With RPBE//rev-vdW-DF2, we obtain for the reaction C2H5* + O* → C2H4* + OH* on Ru(0001) (remark: not checked against measurements) a reaction energy (each species adsorbed separately) of 0.45 eV.
With r²SCAN + defect scattering theory, we obtain for Cl substituting for Al in scandium trialuminide (Al₃Sc) (space group No. 221) (remark: not checked against measurements) a residual resistivity in the dilute limit of 24.1 μΩ cm per at.%.
With HSE06-D3(BJ)//r²SCAN+rVV10, we obtain for the reaction Si(OH)(OtBu)3 → C12H27O4Si* + H* (by O-H scission, opening one of the surface's Si-O bonds; Si(OH)(OtBu)3 = tris(tert-butoxy)(hydroxy)silane) on amorphous SiO₂ with 4.1 OH/nm² (1.45 nm² periodic slab model) (remark: r2SCAN+rVV10 missed its lab check on barriers; one patch of a glass that a learned potential made; the slab has a lower form) an activation barrier (from the adsorbed state) of 1.30 eV and a transition-state energy (relative to the separated reactants) of -0.33 eV.
Calculations on NH₃ adsorbed on Mo(321) (periodic surface cell of 1.11 square nanometres) with r²SCAN+rVV10//rev-vdW-DF2 yield a mean adsorption energy per adsorbate (negative if bound) (0.9 per nm²) of -1.30 eV, a mean adsorption energy per adsorbate (negative if bound) (3.6 per nm²) of -1.09 eV, a mean adsorption energy per adsorbate (negative if bound) (5.4 per nm²) of -0.97 eV and a mean adsorption energy per adsorbate (negative if bound) (7.2 per nm²) of -0.83 eV.
Calculations on an Zr atom adsorbed on divacancy-defective free-standing graphene with r²SCAN+rVV10 (remark: this method missed its lab check) yield a binding energy (at its deepest site, against the free atom, positive if bound) of 8.13 eV, an energy relative to the free atom (at the transition state for passing through) of -5.77 eV, an energy relative to bulk Zr (at its deepest site) of -2.17 eV, an energy relative to bulk Zr (at the transition state for passing through) of 0.19 eV, an energy relative to an adatom on the pristine sheet (at its deepest site) of -6.27 eV and an energy relative to an adatom on the pristine sheet (at the transition state for passing through) of -3.90 eV.
Calculations on Na on Si's site in 4H-SiC (space group P63mc) (4H polytype, quasi-cubic (k) Si site, neutral, 3 unpaired electrons, averaged over directions) with r²SCAN + T-matrix and Boltzmann transport (remark: this method missed its lab check; leaves out scattering by the defect's spin or reorientation; the change in the bonds probably reaches beyond the atoms calculated) yield a lattice thermal conductivity at 300 K (1e17 defects/cm³) of 427 W/(m K), a lattice thermal conductivity at 300 K (1e18 defects/cm³) of 410 W/(m K), a lattice thermal conductivity at 300 K (1e19 defects/cm³) of 331 W/(m K) and a lattice thermal conductivity at 300 K (1e20 defects/cm³) of 178 W/(m K).
With B2GP-PLYP-D3(BJ)//ωB97X-D3(BJ), we obtain for the gas-phase dissociative electron attachment e⁻ + c-C4H2F4 → C4HF4⁻ (SMILES FC1(F)[C]=CC1(F)F) + H (parent molecule: 3,3,4,4-tetrafluorocyclobutene) (remark: not checked against measurements) a thermochemical threshold energy at 0 K of 2.29 eV.
With rev-vdW-DF2, we obtain for Ir(CO)₂* on Ir(211) (remark: this method missed its lab check) a formation energy (against Ir(s), CH4(g), H2O(g) and H2(g)) of 1.49 eV.